Simulation summary

tetragonal In₂Ga₃P₅ (I4̄m2), (100) facet, 5.9 Å slab; r2SCAN meta-GGA; electron affinity (EA) 4.80 eV
RbAuCdS2 (Pcca), (001) surface, 13.9 Å film; r2SCAN meta-GGA; electron affinity (EA) 2.98 eV
YCuS2 (Pnma), (100) surface, 13.3 Å film; HSE06 hybrid DFT; electron affinity (EA) 3.35 eV
trigonal Pb₄Cd₂Se₅Te (P3̄m1), (101̄0) facet, 3.7 Å slab; DFT (PBEsol); electron affinity (EA) 3.93 eV